Computed values

| compound | system | theory | remark | zero-point energy correction to the forward activation energy, with hydrogen [eV] | zero-point energy contribution to the forward reaction barrier for deuterium [eV] | ZPE correction to the reverse activation energy (H) [eV] | ΔE_ZPE,rev (D) [eV] | ZPE correction to the reaction energy (H) [eV] | change in reaction energy due to zero-point energy, deuterated [eV] |
|---|---|---|---|---|---|---|---|---|---|
| an O vacancy near the interface of amorphous HfO2 on amorphous SiO2 | 0.3 Å into the amorphous HfO2 from interface 1, total charge +2, reaction: H in the O vacancy + H on a nearby anion → the vacancy + H2 | r2SCAN meta-GGA | one path at one site in one model; may include a change elsewhere in the stack; only H's modes are counted; not checked against measurements | -0.109 | -0.077 | 0.030 | 0.021 | -0.139 | -0.098 |
| Si dangling bond with two Ge back bonds and one O back bond near the interface between a HfO₂/SiO₂ stack and Si₀.₇₅Ge₀.₂₅(001) strained to the Si lattice constant | 0.4 Å into the Si0.75Ge0.25 from interface 4, the lower (001) face of Si0.75Ge0.25 against SiO2, total charge 0, reaction: Si• + NH3 → Si-NH2 + H | r2SCAN meta-GGA | one path at one site in one model; the bonds that change differ from those named; the end was held apart, and is no minimum; the released atom ends up bonded, not free; a doubtful saddle; no saddle lies above both ends; only H's modes are counted; not checked against measurements | -0.232 | -0.164 | 0.000 | 0.000 | -0.232 | -0.164 |
| AsGaIn≡As• near Al₂O₃ on As-terminated In₀.₅Ga₀.₅As(001) | 1.3 Å into the In0.5Ga0.5As from interface 1, the upper As-terminated (001) face of In0.5Ga0.5As against Al2O3, total charge +1, reaction: As-H + H on an anion → bare As + H2 | r2SCAN meta-GGA | one path at one site in one model; the reactants have a lower arrangement; a lower spin state wasn't relaxed; only H's modes are counted; not checked against measurements | -0.200 | -0.141 | -0.065 | -0.046 | -0.134 | -0.095 |
| V_O near the a-Al₂O₃/a-InGaZnO₄ interface | 0.7 Å into the amorphous InGaZnO4 from interface 2, total charge +2, reaction: H in the O vacancy + H on a nearby anion → the vacancy + H2 | r2SCAN meta-GGA | one path at one site in one model; may include a change elsewhere in the stack; only H's modes are counted, with one too many at the saddle; not checked against measurements | -0.132 | -0.093 | -0.044 | -0.031 | -0.088 | -0.062 |
| a Si dangling bond (backed by three O) near the interface of SiO2 on Si(001) (model 4) | 3.3 Å into the amorphous SiO2 from interface 1, total charge 0, reaction: Si• + H2 → Si-H + H | r2SCAN meta-GGA | one path at one site in one model; the products have a lower arrangement; only H's modes are counted; the same calculation in HSE06 missed its lab check | -0.105 | -0.075 | -0.053 | -0.038 | -0.052 | -0.037 |
| O-Hf3 dangling bond near the amorphous-HfO₂/monolayer-WS₂ heterointerface | 1.4 Å into the amorphous HfO2 from interface 2, total charge 0, reaction: O-H + H′2 → O-H′ + HH′ | r²SCAN+rVV10 | one path at one site in one model; more than one step, with one saddle converged; only H's modes are counted; not checked against measurements | -0.042 | -0.030 | -0.042 | -0.030 | 0.000 | 0.000 |
| O vacancy near the amorphous SiO₂/amorphous InGaZnO₄ interface (model 2) | 1.3 Å into the amorphous InGaZnO4 from interface 2, total charge +1, reaction: H in the O vacancy → the vacancy + H on a nearby anion | r2SCAN meta-GGA | one path at one site in one model; the products have a lower arrangement; only H's modes are counted, with one too many at the saddle; not checked against measurements | 0.104 | 0.074 | -0.029 | -0.021 | 0.133 | 0.094 |
| unsaturated Ge bond with Ge_2Si back-bonds near the SiO₂/Si₀.₂₅Ge₀.₇₅(001) interface, Si₀.₂₅Ge₀.₇₅ being strain-free | 0.5 Å into the Si0.25Ge0.75 from interface 2, total charge +1, reaction: Ge-H + H in a bond of the channel → bare Ge + H2 | r2SCAN meta-GGA | one path at one site in one model; only H's modes are counted; the same calculation in HSE06 missed its lab check | -0.099 | -0.070 | -0.088 | -0.062 | -0.011 | -0.008 |
| regular O atom near the a-Al₂O₃/a-InGaZn₄O₇ interface | 5.1 Å into the amorphous Al2O3 from interface 2, total charge +1, reaction: O-H → H on another O, sought towards the channel's middle | r2SCAN meta-GGA | one path at one site in one model; the products have a lower arrangement; only H's modes are counted; not checked against measurements | -0.112 | -0.079 | -0.125 | -0.088 | 0.012 | 0.009 |
| V_O near the a-Al₂O₃/a-In₃GaZn₂O₈ interface | 1.7 Å into the amorphous In3GaZn2O8 from interface 2, total charge 0, reaction: the O vacancy + H2 → 2 H on its cations | r2SCAN meta-GGA | one path at one site in one model; an end point may not be fully relaxed; only H's modes are counted; not checked against measurements | -0.107 | -0.075 | -0.102 | -0.072 | -0.005 | -0.003 |
| O vacancy near the interface between amorphous Al₂O₃ and bixbyite In₂O₃(001), Al₂O₃ on top | 2.5 Å into the bixbyite In2O3 from interface 2, total charge +1, reaction: H in the O vacancy → the vacancy + H on a nearby anion | r2SCAN meta-GGA | one path at one site in one model; the products have a lower arrangement; only H's modes are counted; not checked against measurements | -0.045 | -0.032 | -0.194 | -0.137 | 0.149 | 0.105 |
| near-interface trivalent silicon (two Si back bonds, one O back bond), HfO₂/SiO₂ bilayer on Si(001) | 0.5 Å into the Si from interface 4, the lower (001) face of Si against SiO2, total charge 0, reaction: Si-H + H2S → Si-SH + H2 | r2SCAN meta-GGA | one path at one site in one model; the products have a lower arrangement; only H's modes are counted; not checked against measurements | -0.113 | -0.080 | -0.040 | -0.028 | -0.072 | -0.051 |